Computed values

crystal & symmetry & functional & result \\
\hline
TiVO₄(100) & Pma2, #28 & DFT-r2SCAN & E_surf 0.61 J/m^2 \\
Nb3AlSi2Sb3 & Pmmn & r2SCAN+rVV10 & bulk modulus B 140 GPa \\
Li₇Hf₁₄N₁₈ & P-31m, #162 & DFT-r2SCAN & net magnetic moment μ 0.00 μB/atom \\
Ba₂Cd₃O₅ & C2/m, #12 & DFT-r2SCAN & volume per atom 16.4 Å3/atom \\